HSE06 on r2SCAN geometries run on BAs (F-43m, No. 216), N_As substitutional defect at a 30° Shockley partial with B core, Burgers vector 1/6⟨112⟩, line along ⟨110⟩, glide plane (111), core structure: glide set, with its core atoms paired along the line, one defect per 13.5 Å of line (remark: the same calculation in r2SCAN missed its lab check in Si) finished: binding energy to the dislocation (positive = attractive) at a Fermi level 0.12 eV above the VBM = 0.76 eV, binding energy to the dislocation (positive = attractive) at a Fermi level 1.16 eV above the VBM = 0.76 eV
HSE06 on r2SCAN+rVV10 geometries run on γ-InSe (R3m) with Sn on 6.25% of the In sites (1.1×10²¹ cm⁻³), bulk layered crystal, periodic array of neutral dopants, site beside 3 Se and 1 In (in its layer's upper half, along z), at the undoped r2SCAN+rVV10 lattice, site symmetry 3m, no spin-orbit coupling (remark: not checked against measurements; another form is close in energy, and other methods may prefer it; its carriers are neither clearly free nor bound) finished: ΔE_VBM (doped minus undoped, host cores aligned) = -0.057 eV, spectral weight retained by the valence band edge = 98 %, Sn character of the VBM = 1.4 %
optB88-vdW//rev-vdW-DF2 run on reaction 2 Ni(dmap)2(g) + 7 Al(CH3CH(CH2)CH3)3(g) → Ni2Al3(s) + 4 Al(CH3CH(CH2)CH3)2(dmap)(g) + 13 CH3C(CH2)CH3(g) + 13/2 H2(g), dmap: 1-dimethylamino-2-propoxide (remark: this method missed its lab check, putting depositions too far uphill) finished: electronic contribution to the reaction energy = -1.97 eV, reaction free energy at 200 °C with each gas at 1 bar = -13.70 eV, reaction free energy at 300 °C with each gas at 1 bar = -15.77 eV, reaction free energy at 400 °C with each gas at 1 bar = -17.85 eV
PBEsol on HSE06 geometries run on monoclinic ZrO2 (P2_1/c, No. 14), point defect In(Zr), charge 0, spin 1/2, about C1 symmetry, nucleus: In with 6 O at 2.10 to 2.36 Å, part of the defect, 2.5 Å from the atom with the most spin (remark: a lower, rearranged state exists; the isotropic part lacks core polarization) finished: isotropic hyperfine coupling constant a_iso for ¹¹⁵In = -76.2 MHz, axial hyperfine parameter b for indium-115 (with A∥ = a + 2b) = 2.34 MHz
LAK on r2SCAN geometries run on amorphous Ga-Zn-O with Ga:Zn = 1:2, Zn atom (bonded to 4 O at 1.89 to 2.09 Å), defect-free, quenched sample 5 (remark: such values missed their lab check; a learned potential made the glass) finished: ⁶⁷Zn C_Q = 25.2 MHz
r2SCAN on r2SCAN+rVV10 geometries run on hydroxylated monoclinic HfO2(-111) surface (2.3 terminal OH/nm², 2.3 bridging OH/nm²), Zn atom (bonded to 2 O of the surface) of the adsorbed product of the step O-H* + O-ZnEt* → (O)2Zn* + C2H6 (earlier: ZnEt2 binds at O-H and loses Et as C2H6), coverage 0.76 per nm² (remark: the product may have lower forms) finished: net Bader charge of the zinc atom in the ground state = 1.15 e, QTAIM charge of Zn in the presence of the core hole, including the hole's charge = 1.71 e, extra electrons in the adsorbate's Bader volumes with the core hole relative to the ground state (overestimate of charge transfer) = 0.43
r2SCAN+rVV10 run on Mo(110) with no preadsorbed species, band of the bend of SiH bonded to four Mo (the higher in wavenumber of 2 such; one mode per cell) at the reacting site after the step SiH3* → SiH2* + H* (earlier: SiH4 dissociates at its bond to H), 1.1 nm² cell (remark: not checked against measurements; the product may have lower forms) finished: IR intensity per cell with the field normal to the surface = 2.5 km/mol
ωB97M-V/SMD//B3LYP-D4 with no outer waters run on [Hf(C6H4NO2)(OH)3(H2O)2] species in an aqueous medium, capped octahedral, singlet, ligand bound by 1 carboxyl O and 1 ring N; ligand, in any protonation state: picolinate finished: Hf charge in Knizia's intrinsic atomic orbital scheme = 1.70 e, intrinsic atomic orbital charge on the picolinate ligand = -0.51 e, average H2O ligand charge (IAO) = 0.18 e, average OH ligand charge (IAO) = -0.51 e, charge of the most positive hydrogen atom in the intrinsic atomic orbital basis = 0.435 e
r2SCAN run on amorphous In-Zn-O with In:Zn = 1:2, O atom (bonded to 1 In and 3 Zn; 3.91 Å from the defect) at interstitial H (charge +1; as a hydroxyl; nearest metals Zn at 2.3 Å, Zn at 2.5 Å, Zn at 2.5 Å, In at 2.6 Å and Zn at 2.7 Å) (remark: such values missed their lab check; a learned potential made the glass) finished: ¹⁷O quadrupolar coupling constant C_Q = 1.63 MHz, asymmetry parameter η of the electric field gradient tensor = 0.23
binary-encounter-Bethe (BEB) theory on G0W0 levels//ωB97X-D3(BJ) run on gaseous Zn(NiPr2), name: (diisopropylamido)zinc (remark: not checked against measurements) finished: total EI cross section (50 eV) = 22.0 Å², total EI cross section (70 eV) = 23.3 Å², total EI cross section (100 eV) = 22.8 Å², total EI cross section (200 eV) = 18.5 Å², total EI cross section (500 eV) = 11.3 Å², total EI cross section (1000 eV) = 6.97 Å²
rev-vdW-DF2//r2SCAN+rVV10 run on rearranged form of bare β-Si3N4(0001), after adsorbing 2.7 H per nm², reaction H(g) → H(surface), 1.50 nm² cell (remark: not checked against measurements; its edge-sharing tetrahedra may be unusually reactive) finished: avg. reaction energy, zero to current coverage = -3.76 eV
r2SCAN+rVV10 run on Si(111) with one H on each top Si atom, etch step (*Si)SiF3 + F(g) → *Si• + SiF4(g) (F• breaking the last Si-Si back bond), 1.15 nm² cell (remark: this method missed its lab check on barriers; its electronic state is in doubt; no saddle was found; semilocal DFT tends to lower or remove radicals' barriers) finished: E_a,overall (largest rise from any state to a later one, incl. desorption) = 0.22 eV
PBEsol + Landauer transport run on L12 Al3Sc Σ5 (310)[001] STGB containing Zn substituted for Al, 0.95 solute atoms per nm² (remark: the same calculation in r2SCAN missed its lab check on pure metals' clean boundaries; may not be converged) finished: impurity-induced excess boundary resistance (resistance × area) = 0.010 fΩ m², ASR (area-specific resistance) = 1.76 fΩ m², mean electron reflectivity = 50.6 %, areal Landauer conductance = 0.2870 ×10¹⁵ S/m²
r2SCAN ΔSCF run on a-SiO2 between two W(110) contacts (1.8 extra O/nm²), O atom (bonded to 2 Si at 1.63 Å and 1 La at 2.71 Å; bonded to the added La; 4.5 Å into the amorphous SiO2 from the electrode's outer plane) at La on Si's site (3.0 Å into the amorphous SiO2 from the electrode's outer plane) in a stack (remark: atoms' shifts narrowly missed their lab check; one small model of the interface; the stack has a lower, rebuilt form; includes a wider rearrangement of the stack; atoms move off their sites; the oxide's binding energies are probably too high) finished: O 1s BE (vs. E_F, calibrated to one measured line) = 533.50 eV
r2SCAN run on amorphous InGaZnO4 of low density (4.75 g/cm³), Zn atom (bonded to 5 O; to 4 O without the defect; 3.85 Å from the defect) at an O vacancy (charge +2; the missing O was bonded to 2 Ga and 2 Zn; nearest metals Ga at 1.7 Å, Zn at 2.1 Å, Ga at 2.5 Å, Zn at 2.7 Å and Ga at 3.1 Å) (remark: not checked against measurements; a learned potential made the glass; includes a lasting rearrangement of the glass; without the cell's charged background, about 0.2 eV higher per unit of positive charge; with the core hole its sign may differ) finished: initial-state Zn 1s core-level binding energy shift relative to the Zn average in the defect-free film = 0.31 eV, Zn 1s binding energy shift without final-state effects, relative to the same atom in the absence of the defect = 0.01 eV
PBE0-D3(BJ)/SMD//B3LYP-D4 run on aqueous reaction H2O + H16Ge10O (SMILES [OH][Ge]12[GeH2][GeH]3[GeH2][GeH]([GeH2][GeH]([GeH2]3)[GeH2]1)[GeH2]2) → H18Ge10O2 (SMILES [OH][Ge]1([OH])[GeH2][GeH]2[GeH2][GeH]([GeH3])[GeH2][GeH]([GeH2]2)[GeH2]1), undissociated molecules at 1 mol/L in pure water, no explicit solvent (remark: checked against only a few measurements) finished: reaction Gibbs energy Δ_rG at 25 °C = 36.4 kJ/mol
PBE0-D3(BJ)//ωB97X-D3(BJ) run on ZrF4 + CH3CH(CH3)OH → Zr(CH3CH(CH3)O)F3 + HF (protonolysis, gas phase) (remark: the same calculation in ωB97M-V missed its lab check on transition metals' reaction enthalpies) finished: Δ_rH(298 K) = 23.6 kJ/mol
r2SCAN+rVV10 run on Ru(0001) surface with a 1/4 ML p(2×2) oxygen adlayer in hcp hollow sites, C atom (bonded to H, 2 C and Ru; one of 5 alike) of intact adsorbed (benzene)(1,3-cyclohexadiene)ruthenium, coverage 0.99 per nm² (remark: partly dissociated, with a bond stretched by over 18%; at best metastable, as a reacted form is lower) finished: length of the C–H bond = 1.09 angstrom, min. C-C bond distance = 1.42 angstrom, maximum C–C bond length = 1.43 angstrom, length of the C–Ru bond = 2.13 angstrom, height relative to the topmost heavy atom of the surface before adsorption = 2.3 angstrom
PBEsol on r2SCAN geometries run on ZrSi2 (Cmcm, No. 63), Mn in solid solution, rich limits set by the pure elements or spontaneous vacancies, ignoring other compounds (remark: the same calculation in r2SCAN missed its lab check) finished: activation energy for Zr-vacancy-mediated diffusion at equilibrium under Zr-rich conditions, referenced to the most stable site = 11.01 eV, activation energy for Zr-vacancy-mediated diffusion at equilibrium under Si-rich conditions, referenced to the most stable site = 6.45 eV
r2SCAN with semicore states run on amorphous In-Ga-O with In:Ga = 2:1, O atom (bonded to 3 In at 2.03 to 2.13 Å), defect-free, quenched sample 8 (remark: such values missed their lab check; a learned potential made the glass) finished: ¹⁷O quadrupolar coupling constant C_Q = 4.82 MHz
RPBE run on B diffusion along the coincidence interface of Rh(111) with β-Si3N4(0001), matched at 25:3 surface cells, rotated by 30°, Si3N4 strained by 2% and 2% (remark: the same calculation in r2SCAN missed its lab check; an idealized interface) finished: diffusion activation energy along [-101], including any defect formation = 1.34 eV, diffusion activation energy along [1-21], including any defect formation = 1.34 eV, activation energy difference relative to bulk diffusion, along the easiest direction = -0.71 eV, activation energy in the easiest direction minus the bulk value, plus the segregation energy = -1.51 eV
HISS run on a C dangling bond (backed by three Si) with added F near the interface of SiO2 on 4H-SiC(11-20), 0.9 Å into the 4H-SiC from interface 2 (remark: one site in one model; the site was built around H, so may be tight; a lower structure may be missing; not checked against measurements) finished: fluorine binding energy (positive when bound, relative to the free atom) for a charge-conserving reaction at q = 0 = 3.01 eV, binding energy of F relative to the gas-phase atom (Fermi energy at the valence-band maximum of 4H-SiC, positive if favourable) = 3.01 eV, energy gain on capture of a neutral F atom from vacuum (Fermi level at the centre of the 4H-SiC gap, positive if exothermic) = 3.01 eV
B3LYP-D4/C-PCM run on first transition state in the aqueous cleavage of the Si-Ge bond of Si(OH)2-Ge on an edge of a ten-atom cage cut from silicon and capped with H, as on a (100) face, with Si elsewhere (a cluster model of SiGe) by HF2⁻, 3 further explicit waters, etchant at 1 mol/L, associative path; at this point: Si-F forms finished: distance between the central Si and the leaving Ge = 2.448 angstrom, magnitude of the imaginary vibrational frequency = 143 1/cm, internuclear distance of the nascent Si–F bond = 2.201 angstrom, forming bond–leaving group bond angle = 174 °
r2SCAN+rVV10 with HSE06 band edges run on AlSb, point defect Pd(i), with the pure elements as reservoirs (remark: a lower state may be missing; not checked against measurements) finished: ΔH_f (E_F = E_VBM + E_g/2) = 0.23 eV, q minimizing the formation energy E_f(q) at E_F = E_g/2 above the VBM = 0.00 e